a free-standing (112) film of 8 cation layers cut from tetragonal (P42/nmc) HfO2, indexed on a 3.6 × 3.6 × 5.2 Å cell, at -1.5% biaxial strain, bare by r²SCAN+rVV10 (remark: not checked against measurements; it may have no barrier to the lower form; only metastable) -> average bond length d_avg in cation layer 1 from the surface (mean of both sides of the slab) 2.088 Å, average bond length d_avg in cation layer 2 from the surface (mean of both sides of the slab) 2.099 Å, average bond length d_avg in cation layer 3 from the surface (mean of both sides of the slab) 2.152 Å, average bond length d_avg in cation layer 4 from the surface (mean of both sides of the slab) 2.112 Å
a free-standing (001) film of 3 cation layers cut from tetragonal (P42/nmc) ZrO2, indexed on a 3.6 × 3.6 × 5.2 Å cell, bare by r²SCAN+rVV10 (remark: not checked against measurements) -> average bond length d_avg in cation layer 1 from the surface (mean of both sides of the slab) 2.044 Å, average bond length d_avg in cation layer 2 from the surface (mean of both sides of the slab) 2.080 Å
a free-standing (101) film of 5 cation layers cut from tetragonal (P42/nmc) Hf0.5Zr0.5O2, indexed on a 3.6 × 3.6 × 5.2 Å cell, Hf and Zr in alternate planes, with 1 × (O replaced by 2 F) on each face per 45 Å² cell by r²SCAN+rVV10 (remark: not checked against measurements) -> average bond distance in metal layer 1 counting from the face with the higher vacuum energy 2.110 Å, average bond distance in metal layer 2 counting from the face with the higher vacuum energy 2.148 Å, average bond distance in metal layer 3 counting from the face with the higher vacuum energy 2.151 Å, average bond distance in metal layer 4 counting from the face with the higher vacuum energy 2.148 Å, average bond distance in metal layer 5 counting from the face with the higher vacuum energy 2.115 Å